Q: What does r²SCAN give for the point defect S_i in Mo3Si (trimolybdenum silicide) (space group Pm-3n) (another low site, S next to 1 Si and 4 Mo, 1.33 Å from the nearest ideal Si site) (remark: not checked against measurements)?
A: The energy above the r2SCAN most stable configuration, S neighboured by 1 Si and 4 Mo with host Si shifted from its lattice positions, ZPE not included is 0.06 eV.

Q: What does PBEsol on rescaled r²SCAN geometries give for the point defect S_i in Ni2Si (dinickel silicide) (space group Pnma) (another low site, S next to 5 Ni and 2 Si, 1.54 Å from the nearest ideal Si site) (remark: not checked against measurements; the small cell strains the interstitial, raising its energy)?
A: The energy relative to the most stable r2SCAN site (S with 4 Ni and 2 Si neighbors) excluding zero-point energy is 0.01 eV.

Q: What does PBEsol on rescaled r²SCAN geometries give for interstitial Cl in Ni2Al3 (space group P-3m1) (another low site, Cl takes a site of Ni and pushes that atom out, Cl next to 4 Al, host Ni displaced off the lattice sites, 0.69 Å from the nearest ideal Ni site) (remark: not checked against measurements; the lowest interstitial has a host atom off its site, which may take a high barrier to reach)?
A: The energy relative to r2SCAN's most stable site (Cl next to 4 Al, host Ni displaced off the lattice sites), without zero-point energy is 0.03 eV.

Q: What does PBEsol on rescaled r²SCAN geometries give for the point defect Ar_i in Ti2N (dititanium nitride) (space group P4_2/mnm) (another low site, Ar next to 8 Ti and 4 N, 1.93 Å from the nearest ideal Ti site) (remark: not checked against measurements)?
A: The energy relative to the most stable r2SCAN site (Ar with 6 Ti and 6 N neighbors) excluding zero-point energy is -0.01 eV.